formula; space group; system; functional; remark; specific surface energy [J/m^2]
Cs₂TlCl₅; I4mm, no. 107; (100) facet, film 19.3 angstroms in thickness; r²SCAN; -; 0.11
Au2Ag7Ga2; C2/m; (110) surface, 9.3 Å film; HISS; doubtful: it includes the strain energy of another functional's geometry; 0.85
YbF₃; Pnma, no. 62; (010) facet, film 6.8 angstroms in thickness; GGA-PBEsol; -; 0.45
Ga₄BP₅; R3m, no. 160; (112̄0) facet, film 3.7 angstroms in thickness; HSE; -; 0.52
Mg₂Au₃Ag₃; Immm, no. 71; (010) facet, film 9.6 angstroms in thickness; r²SCAN; -; 0.82
Mg4IrCu; P4/mmm; (110) surface, 9.1 Å film; GGA-PBEsol; -; 1.30
FeCoSb₄; P2/m, no. 10; (110) facet, film 11.2 angstroms in thickness; r²SCAN; doubtful: it includes the strain energy of another functional's geometry; 0.87
MgIr₂; P6₃/mmc, no. 194; (101̄0) facet, film 13.4 angstroms in thickness; optPBE-vdW; doubtful: it includes the strain energy of another functional's geometry; 1.90
ScGa₂N₃; Cmc2₁, no. 36; (110) facet, film 9.7 angstroms in thickness; r2SCAN+D3(BJ)-ATM+SOC; doubtful: it includes the strain energy of another functional's geometry; 1.75
TiNbAu; P4/nmm, no. 129; (001) facet, film 9.2 angstroms in thickness; DFT-LDA; doubtful: it includes the strain energy of another functional's geometry; 2.08
Ba₂Y₂Ge₂O; I4/mmm, no. 139; (100) facet, film 11.6 angstroms in thickness; optB88-vdW; doubtful: it includes the strain energy of another functional's geometry; 1.19
Sc2RhGa3; P63/mmc; (10-10) surface, 4.5 Å film; GGA-PBEsol; -; 1.43
NbCoNiAl; F4̄3m, no. 216; (110) facet, film 10.4 angstroms in thickness; r²SCAN; doubtful; 2.17
PdCu₃; I4/mmm, no. 139; (100) facet, film 5.5 angstroms in thickness; HSE; doubtful: it includes the strain energy of another functional's geometry; 1.42
Sr₄PbS₅; I4/mmm, no. 139; (100) facet, film 4.2 angstroms in thickness; r²SCAN; -; 0.68
RuRhTe₄; P2₁/c, no. 14; (010) facet, film 12.8 angstroms in thickness; GGA-PBEsol; -; 0.77
Ti₃Ni; Cmcm, no. 63; (001) facet, film 4.1 angstroms in thickness; SevenNet-l3i5 (machine-learned potential); -; 1.18
Hf₂PtAu; P2₁/m, no. 11; (001) facet, film 12.6 angstroms in thickness; PET-OMAD-S (machine-learned potential); -; 1.67
Ba5Sr2Au2; P-3m1; (11-20) surface, 8.9 Å film; GGA-PBEsol; -; 0.43
Ga3PAs2; C2; (100) surface, 11.8 Å film; DFT-LDA; doubtful: it includes the strain energy of another functional's geometry; 0.88
Y₃NiIn₅; P6̄2m, no. 189; (101̄0) facet, film 19.1 angstroms in thickness; HSE; doubtful: it includes the strain energy of another functional's geometry; 1.02
Ni₃Fe; P4/nmm, no. 129; (100) facet, film 7.3 angstroms in thickness; BLYP; doubtful: it includes the strain energy of another functional's geometry; 1.97
SrPdNiGa₅; Imm2, no. 44; (010) facet, film 14.2 angstroms in thickness; HSE; doubtful: it includes the strain energy of another functional's geometry; 1.11
Cs₂PbF₆; P3̄m1, no. 164; (112̄0) facet, film 9.6 angstroms in thickness; r2SCAN+SOC; doubtful: it includes the strain energy of another functional's geometry; 0.28